[r2SCAN on r2SCAN+rVV10 geometries] hydroxylated monoclinic HfO2(001), with 7.6 bridging OH per nm², Ta atom (in C8H24N4Ta; bonded to 4 N, and to 3 O of the surface) of the adsorbed product of the step O-H* + Ta(NMe2)5 → O-Ta(NMe2)4* + HNMe2, coverage 0.95 per nm² (remark: the product may have lower forms): Bader charge of Ta (ground state) = 2.71 e, Bader charge of Ta (with the core hole, counting its charge) = 2.43 e, adsorbate's gain of Bader electrons with the core hole (which overstates the charge transfer) = 0.39
[r2SCAN on r2SCAN+rVV10 geometries] clean Ta(110), surface Ta atom (bonded to H and 10 Ta; level with the adsorbate-free surface's top heavy atom) beside reacted SiH2I2 (split into SiH (on Ta), H (on Ta) and 2 × I (on Ta)), θ = 0.81 nm⁻² (remark: other products may be lower): Bader charge of Ta (ground state) = 0.09 e, Bader charge of Ta (with the core hole, counting its charge) = -0.61 e